DFT results

Within SCAN, a neutral Mg-on-Bi antisite defect (Mg(Bi)) in Mg6AuBi2 (P-62m) (27-atom host supercell, chemical potentials taken from the elemental phases) (remark: doubtful: it includes the strain energy of another functional's geometry) is found to have a defect formation energy of 1.61 eV.
Within MACE-MPA-0 (machine-learned potential), Zr2Co2Sn(100) surface (Cmmm) (7.7 Å thick film) is found to have a surface energy of 1.77 J/m².
Within r²SCAN+D3(BJ), a neutral I vacancy in TiClI2 (Cmcm) (32-atom cell) is found to have a mean outward shift of the defect site's first shell of neighbours of 0.308 Å and a largest shift of a host atom of 0.546 Å.
Within GW (G₀W₀@PBEsol), a Se substitutional on O (Se(O)) (next to 5 Ca and 1 Mg) in Ca3MgO4 (Cmmm) (on 1 of 16 sublattice sites) is found to have a calculated widest gap near the Fermi level of 4.954 eV and a calculated gap between filled and empty levels of 4.954 eV.
FeBi2F8 (C2/m) was studied in BEEF-vdW, where its calculated band gap equals 0.53 eV.
Within OFR2, an Au substitutional on Ir (Au(Ir)) (14-fold site) in Sc2Ir5P2 (P4/mmm) (on 1 of 20 sublattice sites) is found to have a density of states within about 0.4 eV of the Fermi level of 0.316 states/eV per atom.
A neutral W-on-Al antisite defect (W(Al)) (site 1 of 6) in TiNbW2Al12 (Pmmm) (supercell size: 32 atoms) was studied in HSE03, where its density of states within about 0.4 eV of the Fermi level equals 0.267 states/eV per atom.
Within r²SCAN+rVV10, a 2D form of CaTlI3 (P21/m) (4-layer) is found to have a hole mass (harmonic mean over directions) of 1.481 m_e.
Within HSE06 hybrid DFT, a slab cut parallel to the (10-10) plane of BaCu2Al (around 7 Å in thickness, indices relative to the ordered structure's axes) is found to have a work function of 3.07 eV.
A Si substitutional on As (Si(As)) in Zr4SnC2As (P-6m2) (on 1 of 4 sublattice sites) was studied in r2SCAN meta-GGA, where its substitution energy equals 1.65 eV.
Within HSE06+D3(BJ), In7GaS8 (Cm) is found to have a calculated band gap of 1.54 eV.
Within r²SCAN+D3(BJ), Sr2LuNbO6 double perovskite(010) surface (8.7 Å thick film) is found to have a surface energy of 1.47 J/m².
Pd2In3 (P-3m1) was studied in PBEsol+SOC, where its density of states within about 0.4 eV of the Fermi level equals 0.289 states/eV per atom.
A neutral Ni vacancy defect (Vac(Ni)) (next to 6 Cu, 2 Ga and 4 Ni) in Ni3Cu2Ga (Cmmm) (36-atom host supercell, chemical potentials taken from the elemental phases) was studied in HSE06 hybrid DFT (remark: doubtful: it includes the strain energy of another functional's geometry), where its defect formation energy equals 1.00 eV.
Within optPBE-vdW, Bi substituting for Sn in SnPt4Se10 (P-3m1) (1 in 4) is found to have a density of states within about 0.4 eV of the Fermi level of 0.231 states/eV per atom.
Ag2TeI6 (R-3) was studied in r²SCAN+D3(BJ), where its elastic constant C33 equals 20.93 GPa, its elastic constant C44 equals 5.97 GPa and its Poisson's ratio (Hill average) equals 0.299.